Calculated properties

crystal; symmetry; case; theory; remark; result
molybdenum disilicide (MoSi2); I4/mmm; free-standing (101) slab, 1.19 nm thick,, 12-atomic-layer slab, both surfaces Si-terminated, unrelaxed spacing of 0.99 Å to the subsurface Mo layer, ordered F adlayer (7.4 atoms/nm²) on the top surface, T = 300 K, transport along [1-1-1]; RPBE on rescaled r2SCAN geometries; not checked against measurements; "ballistic conductance per unit width G/W 3.63 G₀/nm; area-specific ballistic conductance G_bal/A 0.235 ×10¹⁵ S/m²; (G_bal/A)/(G_bal/A)_bulk 1.62; fraction of bulk conductivity at the same constant scattering time 0.851; fraction of the adsorbate-free film's ballistic conductance along the same lattice direction 0.576"
copper (Cu); Fm-3m; randomly distributed Pd_Cu substitutional defects, c = 5.8/100 per lattice site; r2SCAN on PBEsol geometries; -; "approximate percentage of the projected density of states at E_F on Cu atoms 90 %; approximate percentage of the projected density of states at E_F on Pd atoms 10 %"
reaction N2H4* → 2 NH2* on Rh(111) precovered with 1.9 (MeCp) per nm²; -; lateral cell area: 1.57 nm²; RPBE//rev-vdW-DF2; -; "activation energy from the adsorbed reactant 0.57 eV; reverse activation energy relative to the separately adsorbed products 1.87 eV"
N on O's site in amorphous Ga-Zn oxide (Ga:Zn = 2:1); -; at an O site originally bonded to Ga at 1.83 Å, Ga at 1.84 Å, Zn at 2.02 Å; DD-PBE0; "a learned potential made the glass; not checked against measurements, and a related check on crystals missed; one site in one model"; "energy of reaction of ½N2 with the oxygen vacancy of charge 0 to give a filled site of charge -1 (Fermi level at the bottom of the conduction band, negative if energetically favourable) -0.59 eV; energy of reaction of ½N2 with the oxygen vacancy of charge +2 to give a filled site of charge -1 (Fermi level at the bottom of the conduction band, negative if energetically favourable) -3.13 eV"